1. Si(100)-(2×1) surface with one OH and one H per dimer (all OH on one side of the dimer row) after substitution of F for OH at 0.8 sites/nm², recoil ejection of SiF from the surface, whole SiF group kicked along the outward surface normal, 3 Si–Si bonds to the surface, group's Si atom 2.11 Å below the topmost atom, 1.18 nm² cell, 0 K: r2SCAN+rVV10 on r2SCAN geometries (remark: the same calculation in r2SCAN missed its lab check on differences between elements' cohesive energies) energy required to fully detach neutral SiF without re-optimisation of either fragment 6.57 eV
2. rearranged form of bare monoclinic HfO2(001), then modified (O replaced by 2 Br: 2.8 per nm²), recoil ejection of Br from the surface, kick along the outward normal to the Br atom, which has 1 Br-Hf bond to the surface and is outermost, 1.06 nm² cell at 0 K: PBEsol on r2SCAN geometries (remark: not checked against measurements) single-point removal energy of neutral Br with no geometry optimization 5.12 eV
3. initially adsorbate-free Al(110) slab with O added at an areal density of 4.4 nm⁻², recoil ejection of AlO from the surface, outward normal recoil on the AlO moiety as a whole, bridging ligands shared with neighbours included, surface coordination 1 Al-Al/3 Al-O/1 O-Al, Al 0.94 Å down from the highest atom, 0.90 nm² surface cell, 0 K: r2SCAN+rVV10 on r2SCAN geometries (remark: the same calculation in r2SCAN missed its lab check on differences between elements' cohesive energies) energy required to fully detach neutral AlO without re-optimisation of either fragment 10.56 eV
4. bare (100) face of Si$_{0.5}$Ge$_{0.5}$ reconstructed into a p(2×2) pattern of tilted dimers, recoil ejection of Ge from the surface, T = 0 K, cell area A = 1.22 nm², outward recoil ⊥ surface, Ge bound to 3 substrate Si atoms, height −0.05 Å relative to the topmost atom: RPBE on r2SCAN geometries (remark: not checked against measurements) single-point removal energy of neutral Ge with no geometry optimization 5.14 eV
5. initially adsorbate-free W(110) slab with H added at an areal density of 4.7 nm⁻², recoil ejection of WH from the surface, outward normal recoil on the WH moiety as a whole, bridging ligands shared with neighbours included, surface coordination 10 W-W/1 W-H/2 H-W, W 1.11 Å down from the highest atom, 0.85 nm² surface cell, 0 K: DFT (r2SCAN) (remark: this method missed its lab check on differences between elements' cohesive energies) energy required to fully detach neutral WH without re-optimisation of either fragment 10.76 eV
6. bare TiN(100) modified by 2:1 O-for-N replacement (5.6/nm²), recoil ejection of TiO from the surface, kick along the outward normal to the group TiO as a whole with ligands that it shared with its neighbours, which has 1 Ti-N, 3 Ti-O and 1 O-Ti bonds to the surface and whose Ti is outermost, 0.71 nm² cell at 0 K: RPBE on r2SCAN geometries (remark: not checked against measurements) energy required to fully detach neutral TiO without re-optimisation of either fragment 10.95 eV
7. β-Si3N4(0001) with 6.0 NH2 and 6.0 NH per nm², then modified (added HF: 1.3 per nm²), recoil ejection of HF from the surface, kick along the outward normal to the group HF as a whole, which has no covalent bonds to the surface and whose F lies 0.94 Å below the highest atom, 1.50 nm² cell at 0 K: PBEsol on r2SCAN geometries (remark: not checked against measurements) energy required to fully detach neutral HF without re-optimisation of either fragment 1.54 eV
8. surface obtained by adding 1.6 HBr units per nm² to clean Ge(100) with p(2×2) dimer buckling, recoil ejection of Br from the surface, PKA: outermost Br with 1 Br–Ge bond to the surface, direction: outward normal, cell: 1.28 nm², temperature: 0 K: DFT (r2SCAN) (remark: this method missed its lab check on differences between elements' cohesive energies) single-point removal energy of neutral Br with no geometry optimization 3.29 eV
9. α-Al$_{2}$O$_{3}$(0001) (initially bare) modified by replacing O with 2 Cl, 5.1 nm⁻², recoil ejection of AlCl from the surface, kick along the outward normal to the group fragment of 1 Al and 1 Cl as a whole with ligands that it shared with its neighbours, which has 2 Al-O, 2 Al-Cl and 1 Cl-Al bonds to the surface and whose Al lies 4.32 Å below the highest atom, 1.37 nm² cell at 0 K: PBEsol on r2SCAN geometries (remark: not checked against measurements) frozen-atom removal energy (to take neutral fragment of 1 Al and 1 Cl far away with every atom frozen) 10.11 eV
10. initially adsorbate-free Mo(110) slab with S added at an areal density of 1.2 nm⁻², recoil ejection of S from the surface, S knocked outward at 0° to the surface normal, no atom higher, 4 S-Mo bonds to the substrate, 0.84 nm² supercell at 0 K: PBEsol on r2SCAN geometries (remark: the same calculation in r2SCAN missed its lab check on differences between elements' cohesive energies) single-point removal energy of neutral S with no geometry optimization 6.77 eV
11. α-cristobalite SiO2(101) with 4.9 F per nm², recoil ejection of Si from the surface, kick along the outward normal to the Si atom, which has 4 Si-O bonds to the surface and lies 2.44 Å below the highest atom, 1.63 nm² cell at 0 K: DFT (r2SCAN) (remark: not checked against measurements) single-point removal energy of neutral Si with no geometry optimization 21.60 eV
12. monolayer of MoS2, with one top S in 16 missing, recoil ejection of Mo from the surface, kick along the outward normal to the Mo atom, which has 6 Mo-S bonds to the surface and lies 1.55 Å below the highest atom, 1.40 nm² cell at 0 K: HSE06 on r2SCAN geometries (remark: not checked against measurements) single-point removal energy of neutral Mo with no geometry optimization 13.77 eV
13. AlN(10$\bar{1}$0) terminated by one OH per surface Al atom and one H per surface N atom, recoil ejection of Al(OH) from the surface, whole Al(OH) group kicked along the outward surface normal, 3 Al–N bonds to the surface, group's Al atom 2.16 Å below the topmost atom, 0.93 nm² cell, 0 K: HSE06 on r2SCAN geometries (remark: not checked against measurements) energy required to fully detach neutral Al(OH) without re-optimisation of either fragment 9.72 eV
14. initially bare MgO(100), then modified (O replaced by 2 Cl: 2.8 per nm²), recoil ejection of Mg from the surface, kick along the outward normal to the Mg atom, which has 1 Mg-O and 3 Mg-Cl bonds to the surface and lies 0.40 Å below the highest atom, 1.41 nm² cell at 0 K: DFT (r2SCAN) (remark: not checked against measurements) single-point removal energy of neutral Mg with no geometry optimization 9.84 eV
15. reconstructed OH-terminated amorphous InGaZnO$_{4}$ after substitution of OH by Br at an areal density of 6.9 nm⁻², recoil ejection of ZnBr from the surface, kick along the outward normal to the group ZnBr as a whole with ligands that it shared with its neighbours, which has 2 Zn-O, 1 Zn-Br, 1 Br-In and 1 Br-Zn bonds to the surface and whose Zn lies 1.66 Å below the highest atom, 1.16 nm² cell at 0 K: HSE06 on r2SCAN geometries (remark: not checked against measurements; a learned potential made the glass) energy required to fully detach neutral ZnBr without re-optimisation of either fragment 6.25 eV